PW91 run on Ba8HfZrO12 (R-3) (remark: doubtful: it includes the strain energy of another functional's geometry) finished: energy of mixing from Ba4HfO6 and Ba4ZrO6 in the R-3c structure = -0.011 meV/atom